Computed values

Ag1 Au1 Rh1 Sc1 [Pmmm, #47]
functional: DFT-r2SCAN
density: 11.36 g/cm³
mean distance to the nearest neighbour: 2.778 Å
lattice constant a: 3.871 Å
lattice constant b: 3.984 Å
lattice constant c: 4.289 Å
mean distance from the Ag site to its 12 nearest neighbours: 2.865 Å

LaCuBi2 [P4/nmm]
functional: DFT-r2SCAN
density: 9.588 g/cm³
mean distance to the nearest neighbour: 3.024 Å
lattice constant a: 4.593 Å
lattice constant c: 10.19 Å
mean distance from the Cu site to its 4 nearest neighbours: 2.753 Å

Ag1 Ca1 Si2 Zn1 [I-4m2, #119]
functional: DFT-r2SCAN
density: 4.866 g/cm³
mean distance to the nearest neighbour: 2.583 Å
lattice constant a: 4.186 Å
lattice constant c: 10.50 Å
mean distance from the Zn site to its 4 nearest neighbours: 2.557 Å

VPd2Ni [P4/mmm]
functional: DFT-r2SCAN
density: 10.07 g/cm³
mean distance to the nearest neighbour: 2.647 Å
lattice constant a: 2.678 Å
lattice constant c: 7.419 Å
mean distance from the Ni site to its 12 nearest neighbours: 2.654 Å

hafnium dioxide [Pnma, #62]
functional: DFT-r2SCAN
density: 10.06 g/cm³
mean distance to the nearest neighbour: 2.057 Å
lattice constant b: 3.455 Å
lattice constant c: 3.824 Å
mean distance from the Hf site to its 7 nearest neighbours: 2.157 Å
observed: HfO2 (phase not stated): density = 10.2 g/cm³

Sn5C4Ge [I-4]
functional: DFT-r2SCAN
density: 6.543 g/cm³
mean distance to the nearest neighbour: 2.241 Å
lattice constant a: 8.294 Å
lattice constant c: 5.270 Å
mean distance from the Sn site to its first shell of neighbours: 2.221 Å

Ag2 Ru1 Zr1 [P4/mmm, #123]
functional: DFT-r2SCAN
density: 10.03 g/cm³
mean distance to the nearest neighbour: 2.709 Å
lattice constant a: 3.831 Å
lattice constant c: 4.603 Å
mean distance from the Ag site to its 12 nearest neighbours: 2.899 Å

NaCu2 [Fd-3m]
functional: DFT-r2SCAN
density: 5.474 g/cm³
mean distance to the nearest neighbour: 2.670 Å
lattice constant a: 7.142 Å
mean distance from the Cu site to its 6 nearest neighbours: 2.525 Å

In3 Pd2 [P-3m1, #164], +1.2% uniaxial strain along [0001]
functional: DFT-r2SCAN
density: 9.229 g/cm³
mean distance to the nearest neighbour: 2.764 Å
longest distance from In to its first shell of neighbours: 3.296 Å
mean transverse strain: -0.382 %

MgCdSnS3 [P3m1]
functional: DFT-r2SCAN
density: 4.653 g/cm³
mean distance to the nearest neighbour: 2.714 Å
lattice constant a: 3.880 Å
lattice constant c: 9.625 Å
mean distance from the Cd site to its 6 nearest neighbours: 2.738 Å

Pt2 Sc1 Si2 [I4/mmm, #139]
functional: DFT-r2SCAN
density: 10.12 g/cm³
mean distance to the nearest neighbour: 2.483 Å
lattice constant a: 4.013 Å
lattice constant c: 10.01 Å
mean distance from the Pt site to its 4 nearest neighbours: 2.435 Å

RbNaZn2As2 [P-3m1]
functional: DFT-HSE06
density: 4.260 g/cm³
mean distance to the nearest neighbour: 2.771 Å
lattice constant a: 4.224 Å
lattice constant c: 9.817 Å
mean distance from the As site to its 3 nearest neighbours: 2.441 Å

Ga6N2SbAs3 [P1]
functional: DFT-PBEsol
density: 5.769 g/cm³
mean distance to the nearest neighbour: 2.146 Å
lattice constant a: 6.501 Å
lattice constant b: 6.505 Å
lattice constant c: 6.568 Å
mean distance from As to its 4 nearest neighbours: 2.446 Å

Al1 In3 P2 Sb2 [Pmm2, #25]
functional: DFT-r2SCAN
density: 4.896 g/cm³
mean distance to the nearest neighbour: 2.615 Å
lattice constant a: 4.314 Å
lattice constant b: 4.349 Å
lattice constant c: 12.24 Å
mean distance from the P site to its 4 nearest neighbours: 2.564 Å

ordered Mg0.5Zn0.5Te [R3m, #160]
functional: DFT-r2SCAN
density: 4.605 g/cm³
mean distance to the nearest neighbour: 2.689 Å
lattice constant a: 4.436 Å
lattice constant c: 21.89 Å
mean distance from the Te site to its 4 nearest neighbours: 2.724 Å

wurtzite indium monobismuthide
functional: DFT-r2SCAN
density: 6.965 g/cm³
mean distance to the nearest neighbour: 2.924 Å
lattice constant a: 4.769 Å
lattice constant c: 7.840 Å
shortest distance from Bi to another atom: 2.924 Å